crystal, symmetry, theory, result
Al3RhRu2, Cmmm, DFT-HSE06, ΔH_f -1.05 eV per atom
ordered CdS0.25Te0.75, I-42m, PET-MAD-S 1.6 (machine-learned potential), V/N 32.5 Å³ per atom
Li3PS3, R3m, DFT-PBEsol, bulk modulus B_0 32 GPa
AlB3N4, P-4m2, PET-OMat-S (machine-learned potential), lowest ω_opt(Γ) (< 0 if imaginary) 287.7 cm⁻¹